Ge4Se3S (space group P-1), Ti in an interstitial position (Ti_i), ordered alloy, at μ_Ti = 0 eV with the elemental reference set to zero; r2SCAN+rVV10 with HSE06 band edges (remark: a lower state may be missing; not checked against measurements); defect formation energy of the +4 charge state for E_F at the valence band edge: -1.70 eV; defect formation energy of the +3 charge state for E_F at the valence band edge: -1.65 eV; defect formation energy of the +2 charge state for E_F at the valence band edge: -1.19 eV; defect formation energy of the +1 charge state for E_F at the valence band edge: -0.27 eV; defect formation energy of the 0 charge state for E_F at the valence band edge: 0.56 eV; defect formation energy of the -1 charge state for E_F at the valence band edge: 1.66 eV